First-principles data

Task: estimate the r²SCAN result for ZnGaAlS4 in I-4.
Answer: quadrupole coupling size (Ga) 2.66 MHz, highest NQR line (Ga) 1.33 MHz, field gradient Vzz (Al) 0.037 ×10²¹ V/m², field gradient's asymmetry (Al) 0.00, quadrupole coupling size (Al) 0.129 MHz and highest NQR line (Al) 0.039 MHz

Q: What does r²SCAN give for La6MgCo3 in Cmc21?
A: The mean Bader basin volume (La) is 28.2 Å³, the mean Bader basin volume (Mg) is 23.6 Å³ and the mean Bader basin volume (Co) is 27.2 Å³.

Task: estimate the r2SCAN+rVV10 result for C$_{13}$H$_{12}$CuN$_2$O$_8$ in P$\bar{1}$, triclinic.
Answer: nearest neighbours (H–O) 0.97 Å, nearest neighbours (H–C) 1.08 Å, nearest neighbours (C–O) 1.22 Å, nearest neighbours (N–C) 1.33 Å, nearest neighbours (C–C) 1.38 Å and nearest neighbours (N–Cu) 1.89 Å

Task: estimate the r²SCAN result for Ca$_2$CoGe$_2$ in C2/m, monoclinic.
Answer: volume 20.9 Å³ per atom

Task: estimate the r²SCAN result for La$_3$Ni$_2$Pt$_7$ in R$\bar{3}$m, rhombohedral.
Answer: mean Bader basin volume (La) 19.8 Å³, mean Bader basin volume (Ni) 11.9 Å³ and mean Bader basin volume (Pt) 19.8 Å³

Task: estimate the r²SCAN result for Sc$_6$PtAl$_5$ in Cmmm, orthorhombic.
Answer: volume 19.0 Å³ per atom

Task: estimate the r2SCAN+U result for AgNiScF6 in P-31c.
Answer: hole mass (in the ab plane) 16 m_e and hole mass (along c) 8.5 m_e

Q: What does r²SCAN give for MnCo$_3$H$_4$ in Pm$\bar{3}$m, cubic?
A: The plasma frequency is 4.54 eV, the rms Fermi velocity is 4.69 ×10⁵ m/s, the resistivity times mean free path is 12.3 ×10⁻¹⁶ Ω m² and the spin polarisation of current is 65 %.